CuYBC (P4/nmm) by OFR2 (remark: doubtful: it includes the strain energy of another functional's geometry) -> enthalpy of formation -0.46 eV atom⁻¹
IrGe$_{4}$ (P3$_{1}$21), substitutional Bi impurity at the Ge site (Bi$_\text{Ge}$) (site 2 of 3), 1-in-24 replacement by r²SCAN+rVV10 -> substitutional energy 0.69 eV
VTl$_{2}$F$_{6}$ (Fm-3m) by r2SCAN meta-GGA -> V/N 17.0 A^3/atom
NiNbB$_{2}$ (Pnma) by r2SCAN meta-GGA -> density of states N(E) averaged over approximately E$_{F}$ ± 0.4 eV 0.363 states/eV per atom
WMoNbSe$_{6}$ (Cm) by optB88-vdW -> density of states N(E) averaged over approximately E$_{F}$ ± 0.4 eV 0.403 states/eV per atom
Pt$_{2}$Ru$_{3}$La$_{8}$ (P-1) by EV93 -> density of states N(E) averaged over approximately E$_{F}$ ± 0.4 eV 0.718 states/eV per atom
BaSr2O (Fd-3m), La substituting for Sr, 1 in 16 by DFT (PBEsol) (remark: doubtful) -> substitutional energy -0.37 eV
KInSbH (R3m), (11-20) surface, 13.6 Å film by HSE06 hybrid DFT -> calculated energy gap 1.74 eV